Computed values

According to HSE, calcium vanadium nitride (Ca₅V₂N₆) [C2/m] has a calculated VBM–CBM gap of 1.27 eV.